RPBE on rescaled r2SCAN geometries gives Br at a vacancy trap on the Si sublattice of orthorhombic RhSi [Pnma] (Br next to 6 Rh and 4 Si, including the vacancy's formation, Br taken from Br2 gas, removed Si referred to the pure element) (remark: not checked against measurements) a solution energy (without zero-point energy) of 3.64 eV and a solution energy (with zero-point energy from r2SCAN) of 3.66 eV.
RPBE gives Cl diffusion along the Σ27 (115)[1-10] symmetric tilt grain boundary in fcc Cu (remark: the same calculation in r2SCAN missed its lab check) an energy of the substitutional Cl above the most stable state of Cl there of 0.00 eV, an energy of the pair of substitutional Cl and a vacancy on Cu sites above the most stable state of Cl there of 0.22 eV and an energy of the Cl interstitial or interstitialcy above the most stable state of Cl there of 0.56 eV.
r2SCAN gives Y on Hf's site next to Y on Zr's site in HfZrO4 [Pc] (an ordered alloy, in its lowest form at each charge) (remark: the pair may not be bound; its two charges lie on unlike sites or axes; not checked against measurements) a transition level above valence band (0/-2) of 0.06 eV, a pressure coefficient of the transition level's height above the valence band (0/-2) of -10 meV/GPa and a pressure coefficient of the transition level's depth below the conduction band (0/-2) of 23 meV/GPa.
optB88-vdW on rev-vdW-DF2 geometries predicts that an ordered monolayer of the alcohol C10H5F17O (R-OH → RO* + ½ H2, R = 1H,1H,2H,2H-perfluorodecyl) on bare Ag(111) substrate (3.47 molecules per nm², 1 per cell) (remark: not checked against measurements; noisy by about 0.05 eV) has a work function of the uncoated surface of 4.82 eV.
rev-vdW-DF2 gives Cl adatom on Cl-precovered (4.8 per nm²), Si-terminated tetragonal WSi$_2$(112) (1.24 nm² cell) (remark: this method missed its lab check on clean surfaces; the surface itself rearranges) an adsorption energy (negative if bound) of -3.02 eV and a change in adsorption energy from the clean surface (positive if weaker) of 0.80 eV.
HSE06 predicts that an ordinary near-interfacial Ge-Ge bond in atomistic model 2 of GeO$_2$ on a Ge(001) substrate (0.0 Å into the Ge from interface 1, total charge 0, reaction: Ge-Ge + H2 → Ge-H + H-Ge) (remark: one path at one site in one model; not checked against measurements) has an energy of the initial state relative to the neutral site alone and H2 in the gas of 0.37 eV, an energy of the transition state relative to the neutral site alone and H2 in the gas of 2.56 eV and an energy of the final state relative to the neutral site alone and H2 in the gas of 0.87 eV.
transition-state theory on r2SCAN+rVV10 predicts that a lone Ag adatom on 1.5% biaxially compressed Ta(110) (remark: not checked against measurements) has a rate per path of hopping in the easiest direction (25 °C) of 2.6e+07 s⁻¹, a rate per path of hopping in the easiest direction (100 °C) of 2.2e+08 s⁻¹, a rate per path of hopping in the easiest direction (250 °C) of 2.5e+09 s⁻¹ and a rate per path of hopping in the easiest direction (400 °C) of 9.6e+09 s⁻¹.
r2SCAN gives GaAs:P (F-43m, N_P = 6.9×10²⁰ cm⁻³, 3.12% of As sites) (periodic array of neutral dopants, at the undoped r2SCAN lattice, no spin-orbit coupling) (remark: not checked against measurements) a number of free carriers per dopant in the host's bands of 0.00.